DFT results

CaSmAlO4 (I4mm), (101) surface
functional: r2SCAN
γ_surf: 1.58 J m⁻²

MgSO3 (R-3), (11-20) surface
functional: r2SCAN
γ_surf: 0.38 J m⁻²

Zr3Cu2Zn (Fd-3m), (110) surface
functional: r2SCAN
γ_surf: 1.75 J m⁻²

Li2ZrTeO6 (R3), (10-17) surface
functional: r2SCAN
γ_surf: 1.54 J m⁻²

orthorhombic Sc2Co5B4 (Pbam), (111) slab
functional: r2SCAN
γ_surf: 2.22 J m⁻²

monoclinic Nb3MoO8 (Cm), (001) slab
functional: r2SCAN+U+rVV10
γ_surf: 1.00 J m⁻²

triclinic SrWN3 (P1), (010) slab
functional: r2SCAN
remark: may be polar
γ_surf: 1.22 J m⁻²

rhombohedral Mg2GaSbO6 (R3), (0001) slab
functional: r2SCAN
γ_surf: 1.10 J m⁻²

rock-salt thulium phosphide, (100) slab
functional: r2SCAN
γ_surf: 0.87 J m⁻²

tetragonal Sr2NbO4 (I4/mmm), (211) slab
functional: r2SCAN
γ_surf: 0.98 J m⁻²

tetragonal Rb2SbBr5 (I4mm), (101) slab
functional: r2SCAN+rVV10
γ_surf: 0.13 J m⁻²

orthorhombic MgCd3S4 (Pmn21), (210) slab
functional: r2SCAN
γ_surf: 0.47 J m⁻²